Calculated properties

A (110) slab of Ir15Ga16 intermetallic (Cmmm, no. 65) was studied in r²SCAN, where its γ_surf equals 1.54 J m⁻². Within r²SCAN, Sc3RuBr4 (scandium ruthenium bromide) (Pnma, no. 62) is found to have a shear modulus of elasticity of 12 GPa and a Young's modulus of elasticity of 29 GPa.